{"compound": "Cu2GaAlO4", "space_group": "C2/m", "system": "neutral missing Cu atom, +2.4% biaxial strain in the (10-10) plane, 32-atom supercell", "method": "GGA-PBEsol", "mean outward displacement of first-shell atoms from the defect site [Å]": 0.104, "maximum host-atom displacement Δr_max [Å]": 0.108}
{"compound": "ScCo6InN2", "space_group": "P4/mmm", "system": "neutral missing Co atom (site 2 of 3), 40 atoms/cell", "method": "GGA-PBEsol", "mean outward displacement of first-shell atoms from the defect site [Å]": 0.033, "maximum host-atom displacement Δr_max [Å]": 0.101}